crystal & space group & case & method & result \\
\hline
Hf$_{5}$Te$_{4}$(1 1 0) surface & I4/m, #87 & - & r2SCAN meta-GGA & adsorption energy of H by r2SCAN -0.46 eV; adsorption energy of N by r2SCAN -0.86 eV; adsorption energy of H less that of N by r2SCAN 0.40 eV \\
Li12Ag12Cu10Se3I32 & P3 & (10-10) surface & r2SCAN meta-GGA & adsorption energy of H by r2SCAN -0.34 eV; adsorption energy of CO by r2SCAN -0.71 eV; adsorption energy of H less that of CO by r2SCAN 0.37 eV \\
CoSn(0001) surface & P6/mmm, #191 & slab: large & r2SCAN meta-GGA & adsorption energy of H by r2SCAN -1.00 eV; adsorption energy of S by r2SCAN -1.98 eV; adsorption energy of H less that of S by r2SCAN 0.98 eV \\
Zr$_{2}$Si$_{3}$Sb(0 1 0) surface & Cmcm, #63 & slab: large & r2SCAN meta-GGA & adsorption energy of H by r2SCAN -0.16 eV; adsorption energy of CO by r2SCAN -0.44 eV; adsorption energy of H less that of CO by r2SCAN 0.27 eV \\
D03 Fe3Co & Fm-3m & (110) surface, slab: large & r2SCAN meta-GGA & adsorption energy of H by r2SCAN -0.77 eV; adsorption energy of N by r2SCAN -1.03 eV; adsorption energy of H less that of N by r2SCAN 0.26 eV \\
Cu3Fe3Ga2Te8 & P-4 & (111) surface, slab: large & r2SCAN meta-GGA & adsorption energy of H by r2SCAN 0.26 eV; adsorption energy of CO by r2SCAN -0.44 eV; adsorption energy of H less that of CO by r2SCAN 0.70 eV \\
moncheite (PtTe$_{2}$) & - & (0001)-oriented surface & r2SCAN meta-GGA & adsorption energy of H by r2SCAN 0.55 eV; adsorption energy of OOH by r2SCAN 4.46 eV; adsorption energy of H less that of OOH by r2SCAN -3.91 eV \\
Ru$_{2}$AlGeSi(0 0 1) surface & P4/mmm, #123 & slab: large & r2SCAN meta-GGA & adsorption energy of H by r2SCAN -0.46 eV \\
CsIrRuSi2 & #119 & (001) facet, slab: large & r2SCAN meta-GGA & adsorption energy of H by r2SCAN -0.66 eV; adsorption energy of CO by r2SCAN -0.91 eV; adsorption energy of H less that of CO by r2SCAN 0.25 eV \\
MgNiPt4Zn4 & P-1 & (201) surface, slab: large & r2SCAN meta-GGA & adsorption energy of H by r2SCAN -0.66 eV; adsorption energy of S by r2SCAN -1.84 eV; adsorption energy of H less that of S by r2SCAN 1.18 eV \\
Ti$_{2}$Au$_{2}$Zn(0 0 1) surface & I4/mmm, #139 & slab: large & r2SCAN meta-GGA & adsorption energy of H by r2SCAN -0.25 eV; adsorption energy of OH by r2SCAN -0.42 eV; adsorption energy of H less that of OH by r2SCAN 0.17 eV \\
Mn$_{3}$FeCo$_{4}$Sb$_{2}$(0001) surface & R$\bar{3}$m, #166 & - & r2SCAN meta-GGA & adsorption energy of H by r2SCAN -0.56 eV; adsorption energy of CO by r2SCAN -1.89 eV; adsorption energy of H less that of CO by r2SCAN 1.33 eV \\
Pt$_{2}$GaSi(1 0 1) surface & Pmn2$_{1}$, #31 & - & r2SCAN meta-GGA & adsorption energy of H by r2SCAN -0.75 eV; adsorption energy of CO by r2SCAN -0.86 eV; adsorption energy of H less that of CO by r2SCAN 0.12 eV \\
Hf$_{3}$TaC$_{4}$(1 0 0) surface & Pm$\bar{3}$m, #221 & slab: large & r2SCAN meta-GGA & adsorption energy of H by r2SCAN -0.23 eV \\
CaNi$_{5}$(10$\bar{1}$0) surface & P6/mmm, #191 & slab: large & r2SCAN meta-GGA & adsorption energy of H by r2SCAN -0.89 eV; adsorption energy of S by r2SCAN -3.18 eV; adsorption energy of H less that of S by r2SCAN 2.29 eV \\
TiNiPt3Zn3 & Pm & (001) surface, slab: large & r2SCAN meta-GGA & adsorption energy of H by r2SCAN -0.29 eV; adsorption energy of S by r2SCAN -0.99 eV; adsorption energy of H less that of S by r2SCAN 0.70 eV \\
Ba$_{2}$Ni$_{2}$Sn$_{3}$Sb(0 0 1) surface & Pmma, #51 & slab: large & r2SCAN meta-GGA & adsorption energy of H by r2SCAN -0.11 eV; adsorption energy of CO by r2SCAN -0.35 eV; adsorption energy of H less that of CO by r2SCAN 0.24 eV \\
GeTa$_{4}$Mo$_{4}$Se$_{15}$(0 0 1) surface & Cm, #8 & slab: large & r2SCAN meta-GGA & adsorption energy of H by r2SCAN -0.25 eV \\
Ta$_{5}$N$_{6}$(0001) surface & P6$_{3}$/mcm, #193 & slab: large & r2SCAN meta-GGA & adsorption energy of H by r2SCAN -1.61 eV; adsorption energy of N by r2SCAN 0.02 eV; adsorption energy of H less that of N by r2SCAN -1.63 eV \\
YCu8 & Immm & (100) surface & r2SCAN meta-GGA & adsorption energy of H by r2SCAN -0.75 eV; adsorption energy of S by r2SCAN -3.31 eV; adsorption energy of H less that of S by r2SCAN 2.56 eV \\
W$_{10}$Ge$_{10}$Si$_{9}$(0 0 1) surface & I4/mmm, #139 & - & r2SCAN meta-GGA & adsorption energy of H by r2SCAN -0.25 eV; adsorption energy of Cl by r2SCAN -0.86 eV; adsorption energy of H less that of Cl by r2SCAN 0.61 eV \\
CeSi & Cmcm & (021) surface & r2SCAN meta-GGA & adsorption energy of H by r2SCAN -0.49 eV; adsorption energy of N by r2SCAN -1.62 eV; adsorption energy of H less that of N by r2SCAN 1.13 eV \\